First-principles data

Na₄ZnPCl₃ in P4/nmm by r2SCAN+rVV10 -> calculated Kane energy of the transition across the least direct gap 0.00 eV
tetragonal zirconium oxide sulfide in P4/nmm by r²SCAN -> calculated Kane energy of the transition across the least direct gap 0.00 eV, calculated height of the onset of absorption above the band gap 0.83 eV
K₂CdGe₂F₁₂ in P4̄, gap: G0W0, wavelength: 193, thickness: 500 by r²SCAN -> calculated Kane energy of the transition across the least direct gap 0.00 eV
Rb₃Ga₅Al₄ in I4̄m2 by r²SCAN -> calculated Kane energy of the transition across the least direct gap 0.20 eV, calculated height of the onset of absorption above the band gap 0.18 eV